Computed values

When Ta₅NbSn₂ [P4̄m2] is calculated with r2SCAN, the shear modulus G is 39.6 GPa, the tensile modulus is 111 GPa, the Poisson coefficient is 0.40, the ρ_calc is 13.8 g/cm^3, the K is 188 GPa and the universal elastic anisotropy index is 2.7.

When MgPd₆In₈ [R3̄] is calculated with r2SCAN, the shear modulus G is 43.4 GPa, the tensile modulus is 114 GPa, the Poisson coefficient is 0.32, the ρ_calc is 8.86 g/cm^3, the K is 102 GPa and the universal elastic anisotropy index is 0.19.

When Y₅SbAs₄ [I4/m] is calculated with r2SCAN+rVV10, the shear modulus G is 53.5 GPa, the tensile modulus is 131 GPa, the Poisson coefficient is 0.22, the ρ_calc is 5.65 g/cm^3, the K is 79.0 GPa and the universal elastic anisotropy index is 0.63.

When CaPdZn4 [F-43m] is calculated with r2SCAN, the shear modulus G is 50.1 GPa, the tensile modulus is 127 GPa, the Poisson coefficient is 0.27, the ρ_calc is 7.13 g/cm^3, the K is 90.2 GPa and the universal elastic anisotropy index is 0.00.

When CaAl2Si2-type BaCd₂As₂ is calculated with r2SCAN+rVV10, the shear modulus G is 30.4 GPa, the tensile modulus is 76.5 GPa, the Poisson coefficient is 0.26, the ρ_calc is 6.25 g/cm^3, the K is 52.8 GPa and the universal elastic anisotropy index is 0.22.

We ran r2SCAN on Ca5Ge2As6 [Pbam] and found that its shear modulus G is 27.4 GPa, its tensile modulus is 69.4 GPa, its Poisson coefficient is 0.27, its ρ_calc is 4.17 g/cm^3, its K is 49.7 GPa and its universal elastic anisotropy index is 0.86.

When BaMg₅Si₃ [Cmcm] is calculated with r2SCAN, the shear modulus G is 34.8 GPa, the tensile modulus is 84.8 GPa, the Poisson coefficient is 0.22, the ρ_calc is 2.73 g/cm^3, the K is 50.0 GPa and the universal elastic anisotropy index is 0.83.

When bismuth selenide iodide [Pnma] is calculated with r2SCAN+rVV10, the shear modulus G is 9.8 GPa, the tensile modulus is 25.3 GPa, the Poisson coefficient is 0.30, the ρ_calc is 6.95 g/cm^3, the K is 19.9 GPa and the universal elastic anisotropy index is 1.3. As measured, BiSeI (Pnma) has a density of 7.16 g/cm³ (298 K, X-ray).